Calculations on Sr2P2O7 [C2/m] (+3.38% shear strain between [001] and [010]) with r2SCAN yield a static dielectric constant ε0 of 8.0. Experiment gives unstrained Sr2P2O7 (α, Pnma) a static permittivity of 7.1 (ceramic, microwave frequency). With PBEsol, we obtain for Li3UO4 [I4/mmm] (+3% uniaxial strain along [100]) (remark: without LO-TO splitting) an ω_max(Γ) of 607 cm⁻¹. Calculations on Co1 O6 Pt3 [Cmmm, orthorhombic] (at 8 GPa) with vdW-DF2 (remark: not the ground state) yield a total magnetic moment per atom of 0.30 μ_B/atom. Calculations on P2 Ru3 Ti2 [R3m, rhombohedral] with DD-PBE0 yield a theoretical direct band gap of 1.083 eV.